First-principles data

## HfTiAuIn (No. 99)
r2SCAN results
saturation magnetic polarisation Js: 0.14 T
DOS spin polarization at EF: 31 %

## Zr₂Fe₂Co₁₅ (No. 166)
r2SCAN results
saturation magnetic polarisation Js: 1.47 T
DOS spin polarization at EF: -51 %